DFT results

When MgTiCu2 (space group P4/mmm, #123) is calculated with PET-OMat-S (machine-learned potential), the heat of formation is -0.09 eV/atom.
When Zr2Ta2C3Si (space group Imm2, #44) is calculated with PET-MAD-S 1.6 (machine-learned potential), the heat of formation is -0.54 eV/atom.
We ran LDA on Na2GaAlO4 (space group I-4) and found that its heat of formation is -2.52 eV/atom.
We ran r²SCAN on Cu3AgIn2 (space group P1, #1) and found that its heat of formation is 0.02 eV/atom.
We ran r²SCAN on CoIr3Pt8 (space group C2/m) (remark: doubtful) and found that its heat of formation is 0.02 eV/atom.
We ran r²SCAN on Ta3TiW4 (space group Cmmm, #65) and found that its heat of formation is -0.04 eV/atom.
We ran optB88-vdW on MgCu2SnTe4 (space group I-42m, #121) (remark: doubtful: it includes the strain energy of another functional's geometry) and found that its heat of formation is -0.31 eV/atom.
We ran GGA-PBEsol on V2Pt3Ir3 (space group P-6m2, #187) and found that its heat of formation is -0.44 eV/atom.
When SnGeSc2S5 (space group R3m, #160) is calculated with optB88-vdW, the heat of formation is -1.44 eV/atom.
We ran PET-MAD-S 1.6 (machine-learned potential) on YOsGe3 (space group I4mm, #107) and found that its heat of formation is -0.39 eV/atom.
When A15 Ta3Pt is calculated with MACE-MPA-0 (machine-learned potential), the heat of formation is -0.45 eV/atom.
When IrCoAl2 (space group Fm-3m) is calculated with r²SCAN, the heat of formation is -0.80 eV/atom.
We ran r²SCAN on In3Ga3S3Te2Se (space group P31m, #157) (remark: doubtful: it includes the strain energy of another functional's geometry) and found that its heat of formation is -0.52 eV/atom.
We ran mBEEF on BaHgBiH (space group P4/nmm, #129) and found that its heat of formation is -0.53 eV/atom.
When BeAgVO4 (space group I-4, #82) is calculated with RPA@r2SCAN, the heat of formation is -2.06 eV/atom.
When HfRhPtZn (space group I-4m2) is calculated with HSE06, the heat of formation is -1.06 eV/atom.